Formula; Case; Theory; Remark; Nuclear quadrupole coupling constant C_Q of ¹⁷O [MHz]
InGaZnO4 in a low-density amorphous state at 5.24 g/cm³; O atom (bonded to 2 In and 1 Zn at 1.95 to 2.19 Å), pristine, quenched model 1; LAK on r²SCAN geometries; "such values missed their lab check; a learned potential made the glass"; 4.34